HSE06 on r2SCAN geometries predicts that an In atom (with a share of the trapped electrons; neighbours O at 2.06, 2.15 and 2.16 Å; nearest metal In at 2.87 Å; 3.64 Å from the defect) at an O vacancy holding one H (charge -1; as H on metal; the missing O was bonded to 2 In and 1 Zn; nearest metals In at 2.0 Å, In at 2.1 Å, Zn at 2.4 Å, Ga at 2.8 Å and Ga at 2.9 Å) in amorphous InGaZnO4 (remark: such values missed their lab check, which had only other elements; a learned potential made the glass; metals trap two of the electrons, and in HSE06 such forms are almost never as stable as charge +1) has a ¹¹⁵In quadrupolar coupling constant C_Q of -304 MHz and an asymmetry η_Q of the quadrupole coupling tensor of 0.20.